First-principles data

hydroxylated (0001) surface of α-Al2O3 with a bridging OH density of 15.3 nm⁻², intact adsorbed TaF5, adsorbed at a surface density of 0.73 × 10¹⁴ per cm²
functional: r2SCAN on r2SCAN+rVV10 geometries
remark: a bond of the surface opens
vacuum level with the adsorbate relative to that of the adsorbate-free surface: 1.15 eV

NH2- and H-passivated Si(100)-2×1 (one of each per dimer, NH2 lining one side of the row and H the other), adsorbed product of the step N-H* + SiMe3(NMe2) → N-SiMe3* + HNMe2, adsorbed at a surface density of 0.85 × 10¹⁴ per cm²
functional: r2SCAN on r2SCAN+rVV10 geometries
remark: the product may have lower forms
vacuum level with the adsorbate relative to that of the adsorbate-free surface: -0.11 eV

(0001) surface of β-Si3N4 with NH2 and NH coverages of 6.0 and 6.0 nm⁻², intact adsorbed TaF5, adsorbed at a surface density of 0.67 × 10¹⁴ per cm²
functional: r2SCAN on r2SCAN+rVV10 geometries
vacuum level with the adsorbate relative to that of the adsorbate-free surface: 1.10 eV

amorphous SiO2 with 4.1 F atoms/nm², reacted Hf(OMe)4 (split into C3H9HfO3 (on O) and CH3O (on Si)), adsorbed at a surface density of 0.69 × 10¹⁴ per cm²
functional: r2SCAN on r2SCAN+rVV10 geometries
remark: one small patch, and a learned potential made the glass; the surface is metastable, as it has a lower form; other products may be lower
vacuum level with the adsorbate relative to that of the adsorbate-free surface: -0.52 eV

hydroxylated monoclinic HfO2(-111), with 2.3 terminal OH and 2.3 bridging OH per nm², intact adsorbed SF6, coverage 0.76 per nm²
functional: r2SCAN on r2SCAN+rVV10 geometries
vacuum level with the adsorbate relative to that of the adsorbate-free surface: -0.34 eV

clean MgO(100) surface, reacted F2 (split into 2 × F (on Mg)), adsorbed at a surface density of 0.71 × 10¹⁴ per cm²
functional: r2SCAN on r2SCAN+rVV10 geometries
remark: other products may be lower
vacuum level with the adsorbate relative to that of the adsorbate-free surface: 0.55 eV

bare GaN(10-10), reacted acetylacetone (enol) (split into C5H7O2 (on Ga) and H (on N)), coverage 1.01 per nm²
functional: r2SCAN on r2SCAN+rVV10 geometries
remark: other products may be lower
vacuum level with the adsorbate relative to that of the adsorbate-free surface: -0.75 eV

NH2/H-terminated AlN(10-10) (one NH2 on each top-layer Al, one H on each top-layer N), adsorbed product of the step N-H* + AlMe3 → N-AlMe2* + CH4, adsorbed at a surface density of 1.08 × 10¹⁴ per cm²
functional: r2SCAN on r2SCAN+rVV10 geometries
remark: the product may have lower forms
vacuum level with the adsorbate relative to that of the adsorbate-free surface: 0.25 eV

bare, unpassivated amorphous InGaZnO4, intact adsorbed HF, adsorbed at a surface density of 0.86 × 10¹⁴ per cm²
functional: r2SCAN on r2SCAN+rVV10 geometries
remark: one small patch, and a learned potential made the glass; at best metastable, as a reacted form is lower
vacuum level with the adsorbate relative to that of the adsorbate-free surface: 0.15 eV

clean m-ZrO2(-111), reacted SiH4 (split into SiH3 (on O) and H (on Zr)), adsorbed at a surface density of 0.75 × 10¹⁴ per cm²
functional: r2SCAN on r2SCAN+rVV10 geometries
remark: other products may be lower
vacuum level with the adsorbate relative to that of the adsorbate-free surface: 0.33 eV